Q: What does r2SCAN give for CdInAs2 (space group P2/m)?
A: The mean distance from the Cd site to its 6 nearest neighbours is 2.915 Å.

Task: estimate the r2SCAN result for NiCd5O6 (space group C2/m).
Answer: mean distance from the Cd site to its 6 nearest neighbours 2.344 Å